Computed values

With r2SCAN+rVV10, we obtain for Ta8Co (I4/mmm) (-2% isotropic strain within the (001) plane) a volume per atom of 16.6 Å³/atom. With r2SCAN, we obtain for Sc2MoS (R-3m) a volume per atom of 18.7 Å³/atom. Calculations on SrCaO2 (P-3m1) with PBEsol yield a minimum optical phonon frequency ω_min at the Γ point (imaginary modes negative) of 80.39 cm^-1, an orientationally averaged electronic relative permittivity εr,∞ of 3.990, a zero-frequency electronic refractive index (directional average) of 1.998 and a birefringence (ne − no) of 0.052. With TM, we obtain for Ba2LaBiO6 (R-3) an average electron effective mass of 0.53 m₀.